When the (110) surface plane of Nb3W2Mo intermetallic in P4mm, no. 99 (slab thickness = 6.8 Å) is calculated with DFT-HSE06, the work function is 4.69 eV. When a (110) slab of NbAu2Ag intermetallic (about 8 Å thick, with zinc in place of the outermost silver) is calculated with WC, the work function is 4.58 eV. We ran DFT-PBEsol on the (11-20) surface plane of zirconium iron antimonide (ZrFeSb) in P63mc, no. 186 (slab thickness = 8.6 Å) (remark: doubtful: the cells may be in different spin or electronic states, so their differences needn't come from the stated change) and found that its work function is 4.14 eV. When the WMoGe2Si2(010) surface in Amm2, no. 38 (slab thickness = 9.2 Å) is calculated with DFT-HSE06, the work function is 4.33 eV.